Calculated properties

AcAlN2 (space group P21/c) by HSE06 hybrid DFT => volume 15.5 Å³ per atom
K4Sr3Bi(CO3)4SeF3 (space group Pmm2) by HSE06 with spin-orbit coupling => band gap with spin-orbit coupling in HSE06 1.10 eV, spin splitting at the valence edge in HSE06 331 meV, linear coefficient of the valence edge's spin splitting in HSE06 2.92 eV Å, share of Rashba's pattern in the valence edge's spins in HSE06 51 %, share of the valence edge's spins on one axis in HSE06 100 %, overall share of the valence edge's spins on one axis in HSE06 100 %
tetragonal Y₄Bi₃Te₃ (space group P4mm) by r2SCAN+rVV10 => density 7.47 g/cm³, energy above competing phases 36 meV/atom, cohesive energy 4.52 eV/atom, states at Fermi level 0.30 per eV per atom
orthorhombic Cr₂PN₃ (space group Cmc2₁) by r2SCAN meta-GGA => largest atomic moment 2.85 μB, magnetisation 0.00 T, lead of parallel spins over the best other order -389 meV per magnetic atom
rhombohedral Bi₆CdTe₄ (space group R3̄m) by r2SCAN+rVV10 => formation energy -0.20 eV per atom
hexagonal Sc₂Nb₂AlC₃ (space group P6₃/mmc), spin-orbit: if heavy by r2SCAN meta-GGA => phonon-limited resistivity at 300 K along the best direction in r2SCAN, with any correction for spin-orbit coupling 35.30 μΩ cm, ratio of the highest to the lowest resistivity by direction in r2SCAN, with any correction for spin-orbit coupling 4.04, phonon-limited resistivity at 77 K by Ziman's formula in r2SCAN, with any correction for spin-orbit coupling 8.50 μΩ cm, rise of the phonon-limited resistivity with temperature at 300 K in r2SCAN, with any correction for spin-orbit coupling 0.368 % per K, Drude lifetime of the electrons at 300 K in r2SCAN, with any correction for spin-orbit coupling 7.1 fs, plasma energy in r2SCAN, with any correction for spin-orbit coupling 3.81 eV
orthorhombic Ti₄MoAl (space group Cmmm) by r2SCAN meta-GGA => volume 16.3 Å³ per atom
tetragonal CuGaSi₂As₄ (space group I4̄), temperature: 300 by Boltzmann equation in r2SCAN => mean lattice thermal conductivity in r2SCAN at 300 K 27.4 W/(m K), lattice thermal conductivity in its worst direction at 300 K by the Boltzmann equation in r2SCAN 25.95 W/(m K), ratio of the best direction's lattice thermal conductivity to the worst's at 300 K by the Boltzmann equation in r2SCAN 1.08, mean width of the phonons, as a share of their frequency, at 300 K by the Boltzmann equation in r2SCAN 0.43 %, share of the lattice thermal conductivity that is tunnelling between modes at 300 K by the Boltzmann equation in r2SCAN 0.26 %
Mg2HfZr3N6 (space group C2) by r2SCAN meta-GGA => shear modulus 158 GPa, Young's modulus 383 GPa
tetragonal TaNb₂Al (space group P4₂/mmc) by r2SCAN meta-GGA => net magnetic moment 0.00 μB per atom
monoclinic Sr₃Ta₂O₈ (110) surface (space group C2/c) by r2SCAN meta-GGA => surface energy 0.61 J/m²
trigonal Mg₂AsI₆Br (space group P3̄) by r2SCAN with independent particles and HSE06's gap => Abbe number 13.4, spread of the onset of absorption between polarisations 0.10 eV, electronic permittivity by independent particles 3.73, limiting solar efficiency of a film 500 nm thick 1.7 %, absorption coefficient at 589 nm 0.00 per μm
MgSi11C11 (space group P3m1), (11-22) surface by DFT (PBEsol) (remark: may be polar) => surface energy 3.08 J/m²
rhombohedral Sc₃ON (space group R3̄) by r2SCAN meta-GGA => formation energy -2.02 eV per atom
orthorhombic scandium monocarbide (space group Pmmn) by r2SCAN meta-GGA => resistivity at 300 K of a square wire 8 nm wide in r2SCAN 61.9 μΩ cm
orthorhombic GdYAl₂O₆ (space group Pmn2₁) by r2SCAN meta-GGA => formation energy -3.61 eV per atom